DFT results

According to PET-OMAD-S (machine-learned potential), InBiO$_{4}$ (space group P2/c, no. 13) (ε$_{biax}$ = +1.5% in the (001) plane) has a lowest ω$_{opt}$(Γ) (< 0 if imaginary) of 101.7 1/cm.
At the DFT-LDA level, RbAgH$_{2}$I$_{4}$ (space group I222, no. 23) shows a volume of 30.5 A^3/atom.
According to DFT (r2SCAN), Sr$_{4}$Mg$_{4}$Si$_{3}$Ge (space group Pm, no. 6) (remark: doubtful: the gap is so narrow that the bands may be inverted) has a m$_{e}$* of 0.31 m_0.
According to DFT (PBEsol), CdSn$_{4}$S$_{5}$ (space group I4, no. 79) has a second-order elastic constant C$_{44}$ of 13.20 GPa, an isotropic Poisson ratio (VRH) of 0.310, a longitudinal sound speed in the polycrystalline material of 4.053 km/s, a S-wave velocity of the polycrystalline material of 2.126 km/s and a θ$_{D}$^el of 248.8 K.